DFT results

Formula; Space group; Method; Result
tetragonal Zn2Ni2La; I4/mmm, tetragonal; r²SCAN; ρλ product along the least favorable axis 17.7 ×10⁻¹⁶ Ω m²
monoclinic AlGa2Fe6; C2/m, monoclinic; r²SCAN; "ρλ product along the least favorable axis 19.0 ×10⁻¹⁶ Ω m²; spin polarization of the current 75 %"
tetragonal AmCuOTe; P4/nmm, tetragonal; r²SCAN; "ρλ product along the least favorable axis 171 ×10⁻¹⁶ Ω m²; spin polarization of the current 31 %"
monoclinic Pd2RuLa6; P21/c, monoclinic; r²SCAN; ρλ product along the least favorable axis 40.1 ×10⁻¹⁶ Ω m²
tetragonal Ga3Pt4LaSr2; P-4m2, tetragonal; r²SCAN; ρλ product along the least favorable axis 37.4 ×10⁻¹⁶ Ω m²
monoclinic GaRhLa3; C2/m, monoclinic; r²SCAN; "ρλ product along the least favorable axis 40.1 ×10⁻¹⁶ Ω m²; spin polarization of the current -5 %"
Mg2PtCu; P4/mmm; r²SCAN; ρλ product along the least favorable axis 13.9 ×10⁻¹⁶ Ω m²
tetragonal Pt3PdY2Si4; P-4m2, tetragonal; r²SCAN; ρλ product along the least favorable axis 21.8 ×10⁻¹⁶ Ω m²
HfZr3Bi4; Pmmn; r2SCAN+rVV10; ρλ product along the least favorable axis 35.6 ×10⁻¹⁶ Ω m²
monoclinic VZrAs; P21/m, monoclinic; r²SCAN; ρλ product along the least favorable axis 90.2 ×10⁻¹⁶ Ω m²
ZrNiAuAl; P-6m2; r²SCAN; ρλ product along the least favorable axis 38.9 ×10⁻¹⁶ Ω m²
SrPdZn2Ge; Imm2; r²SCAN; ρλ product along the least favorable axis 18.2 ×10⁻¹⁶ Ω m²
tetragonal InTh8; I4/mmm, tetragonal; r²SCAN; ρλ product along the least favorable axis 12.1 ×10⁻¹⁶ Ω m²
hexagonal Al3PtSc3Ge2; P-62m, hexagonal; r²SCAN; ρλ product along the least favorable axis 25.3 ×10⁻¹⁶ Ω m²
trigonal Y3AsTe2; P-3m1, trigonal; r2SCAN+rVV10; ρλ product along the least favorable axis 18.8 ×10⁻¹⁶ Ω m²
tetragonal In4AgSc5; P4/mmm, tetragonal; r²SCAN; "ρλ product along the least favorable axis 22.6 ×10⁻¹⁶ Ω m²; spin polarization of the current -10 %"